Calculated properties

formula & space group & case & method & result \\
\hline
OZr2 & P42/mnm & - & DFT-LDA & density of electronic states g(E) within roughly 0.4 eV on either side of the Fermi level 0.583 states/eV per atom \\
BaCa2Mg & P4/mmm & (110) facet, 8.3 Å slab & DFT (PBEsol) & theoretical band gap 0.00 eV \\